{"formula": "2H-GaAs", "case": "-0.75% axial strain in the [11-20] direction", "xc": "GFN1-xTB (tight binding)", "lowest q = 0 optical phonon frequency ν_opt (minus sign if imaginary) [1/cm]": 46.68}
{"formula": "NiCuZn2", "sg": "Pmmm, No. 47", "case": "biaxially strained by +2.4% in the (010) plane, cell otherwise fixed", "xc": "vdW-DF-cx", "lowest q = 0 optical phonon frequency ν_opt (minus sign if imaginary) [1/cm]": 145.3}
{"formula": "WSnGe2O8", "sg": "P2/m", "xc": "SevenNet-0 (machine-learned potential)", "lowest q = 0 optical phonon frequency ν_opt (minus sign if imaginary) [1/cm]": 93.59}
{"formula": "HfSSe", "sg": "P2/m, No. 10", "xc": "PET-OMat-S+D3(BJ) (machine-learned potential)", "lowest q = 0 optical phonon frequency ν_opt (minus sign if imaginary) [1/cm]": 60.48}
{"formula": "HfSiO4", "sg": "P21/m", "case": "on the lattice of HfTiO4", "experiment": "unstrained HfSiO4 (phase not stated): electronic permittivity = 3.8", "xc": "DFT-PBE", "lowest q = 0 optical phonon frequency ν_opt (minus sign if imaginary) [1/cm]": 58.03, "⟨ε_∞⟩": 4.060, "isotropically averaged refractive index n(λ → ∞)": 2.015}
{"formula": "ordered Si0.5Ge0.5", "sg": "Pmma, No. 51", "case": "biaxially strained by -3% in the (010) plane", "xc": "AM05", "lowest q = 0 optical phonon frequency ν_opt (minus sign if imaginary) [1/cm]": 87.82}
{"formula": "K4ZnP2", "sg": "R-3m", "xc": "DFT (r2SCAN)", "lowest q = 0 optical phonon frequency ν_opt (minus sign if imaginary) [1/cm]": 53.92, "⟨ε_∞⟩": 4.238, "isotropically averaged refractive index n(λ → ∞)": 2.059}
{"formula": "SiO2", "sg": "P6222", "case": "+3% biaxial strain in the (10-10) plane, other dimensions held", "xc": "DFT-PBEsol", "lowest q = 0 optical phonon frequency ν_opt (minus sign if imaginary) [1/cm]": 98.02}
{"formula": "CdZn2OTe2", "sg": "Cm, No. 8", "xc": "DFT (r2SCAN)", "lowest q = 0 optical phonon frequency ν_opt (minus sign if imaginary) [1/cm]": -78.88}
{"formula": "antifluorite Rb2O", "xc": "DFT-PBEsol", "lowest q = 0 optical phonon frequency ν_opt (minus sign if imaginary) [1/cm]": 106.7, "⟨ε_∞⟩": 3.578, "isotropically averaged refractive index n(λ → ∞)": 1.892, "birefringence (n_e − n_o)": 0.000}
{"formula": "Ti5Co11", "sg": "P4mm, No. 99", "xc": "PET-OMat-S (machine-learned potential)", "lowest q = 0 optical phonon frequency ν_opt (minus sign if imaginary) [1/cm]": 77.53}
{"formula": "ordered Mg0.75Zn0.25O", "sg": "Pm-3m, No. 221", "case": "under +2.25% shear between [001] and [110]", "xc": "DFT-PBEsol", "lowest q = 0 optical phonon frequency ν_opt (minus sign if imaginary) [1/cm]": 181.2, "⟨ε_∞⟩": 3.716, "isotropically averaged refractive index n(λ → ∞)": 1.928}
{"formula": "InP", "case": "biaxially strained by +1.5% in the (001) plane", "xc": "PBE+D3(BJ)", "lowest q = 0 optical phonon frequency ν_opt (minus sign if imaginary) [1/cm]": 288.7}
{"formula": "InGaAs2", "sg": "P-4m2", "case": "on the lattice of InGaSb2", "xc": "PET-MAD-S 1.6 (machine-learned potential)", "lowest q = 0 optical phonon frequency ν_opt (minus sign if imaginary) [1/cm]": 74.51}
{"formula": "ScLuBiAlO6", "sg": "R3", "xc": "SevenNet-l3i5 (machine-learned potential)", "lowest q = 0 optical phonon frequency ν_opt (minus sign if imaginary) [1/cm]": 110.1}
{"formula": "tetragonal PbTiO3", "sg": "P4mm", "case": "-3% uniaxial strain along [100]", "xc": "PET-OMAD-S (machine-learned potential)", "lowest q = 0 optical phonon frequency ν_opt (minus sign if imaginary) [1/cm]": 97.38}
{"formula": "Sn2S3Se", "sg": "P3m1", "case": "at 0.5 GPa", "xc": "PBE+D3(BJ)", "lowest q = 0 optical phonon frequency ν_opt (minus sign if imaginary) [1/cm]": 31.40}
{"formula": "Al2PN", "sg": "P-4m2, No. 115", "xc": "DFT-PBEsol", "lowest q = 0 optical phonon frequency ν_opt (minus sign if imaginary) [1/cm]": 203.9}
{"formula": "wurtzite MgSe", "sg": "P63mc", "experiment": "MgSe (rock salt, Fm-3m): refractive index = 2.44 (at 589 nm); MgSe (rock-salt, Fm-3m): electronic permittivity = 5.95", "xc": "DFT-PBE", "lowest q = 0 optical phonon frequency ν_opt (minus sign if imaginary) [1/cm]": 57.32, "⟨ε_∞⟩": 4.636, "isotropically averaged refractive index n(λ → ∞)": 2.153, "birefringence (n_e − n_o)": 0.025}
{"formula": "anhydrite (CaSO4)", "case": "biaxially strained by -2.4% in the (001) plane", "experiment": "unstrained CaSO4 (Cmcm): refractive index = 1.57 (anhydrous); unstrained CaSO4 (anhydrite, Cmcm): electronic permittivity = 2.5 (polycrystal, at optical frequencies)", "xc": "DFT-PBEsol", "lowest q = 0 optical phonon frequency ν_opt (minus sign if imaginary) [1/cm]": 64.03, "⟨ε_∞⟩": 2.790, "isotropically averaged refractive index n(λ → ∞)": 1.670}
{"formula": "Ta2NbP3", "sg": "P-6, No. 174", "xc": "PET-OMat-S (machine-learned potential)", "lowest q = 0 optical phonon frequency ν_opt (minus sign if imaginary) [1/cm]": 17.09}
{"formula": "HgZnSSe", "sg": "P3m1", "case": "-0.8% biaxial strain in the (0001) plane", "xc": "Stillinger-Weber (force field)", "lowest q = 0 optical phonon frequency ν_opt (minus sign if imaginary) [1/cm]": 38.89}
{"formula": "WSeTe", "sg": "P-6m2", "case": "+1% biaxial strain in the (0001) plane, other dimensions held", "xc": "rev-vdW-DF2", "lowest q = 0 optical phonon frequency ν_opt (minus sign if imaginary) [1/cm]": 21.99}
{"formula": "ordered GaP0.5As0.25Sb0.25", "sg": "Pmm2, No. 25", "xc": "SevenNet-0+D3(BJ) (machine-learned potential)", "lowest q = 0 optical phonon frequency ν_opt (minus sign if imaginary) [1/cm]": 57.07}